Simulation summary

1. TiSi2 in Cmcm, orthorhombic, titanium-on-silicon antisite, site of multiplicity 4 and symmetry m2m, lowest such form found: r²SCAN + dilute-defect thermodynamics (remark: not checked against measurements) effective defect formation energy E_f,eff from the local Arrhenius slope of concentration at 300 °C, stoichiometric compound 2.36 eV, apparent defect formation energy at 300 °C, 0.2 at.% excess Si 3.71 eV, apparent defect formation energy at 300 °C, 0.2 at.% excess Ti -0.15 eV